Simulation summary

r2SCAN+rVV10 with HSE06 band edges predicts that Pm-3m CoAl(110) on Pmc21 AlGaN2(100) [wurtzite (11-20)] (remark: this method failed a lab check: a barrier's change between two metals on one substrate) has an electron barrier height of 1.85 eV and a hole barrier height of 2.54 eV.